Simulation summary

Cr1 Ir2 W1 (I4/mmm)
functional: DFT-r2SCAN
average Bader charge of W: 0.97 e
average Bader charge of Cr: 0.90 e
average Bader charge of Ir: -0.93 e

Cl7 Hg3 Tl1 (C2/m)
functional: r²SCAN+rVV10
average Bader charge of Tl: 0.78 e
average Bader charge of Hg: 0.91 e
average Bader charge of Cl: -0.50 e

La2Cu(SeO3)4 (P21/c)
functional: r²SCAN+U
average Bader charge of La: 2.31 e
average Bader charge of Cu: 1.22 e
average Bader charge of Se: 2.07 e
average Bader charge of O: -1.18 e

Li6FeBr8 (I4/mmm)
functional: r²SCAN+U
average Bader charge of Li: 0.91 e
average Bader charge of Fe: 1.25 e
average Bader charge of Br: -0.84 e

B2 Dy2 Na2 O10 Te1 (P2₁/c)
functional: DFT-r2SCAN
average Bader charge of Na: 0.89 e
average Bader charge of Dy: 2.26 e
average Bader charge of B: 2.41 e
average Bader charge of Te: 3.43 e
average Bader charge of O: -1.46 e

Ag2 Se1 Sn1 Te2 (Cmc2₁)
functional: r²SCAN+rVV10
average Bader charge of Ag: 0.19 e
average Bader charge of Sn: 0.98 e
average Bader charge of Te: -0.35 e
average Bader charge of Se: -0.67 e

Li3 Sc2 Se6 U1 (C2/m)
functional: DFT-r2SCAN
average Bader charge of Li: 0.91 e
average Bader charge of Sc: 1.79 e
average Bader charge of U: 1.85 e
average Bader charge of Se: -1.36 e

C2 Nb4 P1 S1 (P6̄m2)
functional: DFT-r2SCAN
average Bader charge of Nb: 1.57 e
average Bader charge of C: -1.87 e
average Bader charge of P: -1.28 e
average Bader charge of S: -1.25 e